Calculated properties

SrAg2SiSTe3 (Cm) was studied in r2SCAN+rVV10 (remark: doubtful: it relaxed to a cell whose proportions differ from the given one's by over 8%), where its directionally averaged hole effective mass (harmonic mean) equals 0.450 m₀.

Within DFT-r2SCAN, In6P5As (P-4m2) is found to have a directionally averaged hole effective mass (harmonic mean) of 0.145 m₀.

Within r2SCAN+D3(BJ), POCl (P4/nmm) is found to have a directionally averaged hole effective mass (harmonic mean) of 0.701 m₀.

Within DFT-PBEsol, AlPTe3Se (P1) (remark: doubtful: the gap is so narrow that the bands may be inverted) is found to have a directionally averaged hole effective mass (harmonic mean) of 0.620 m₀.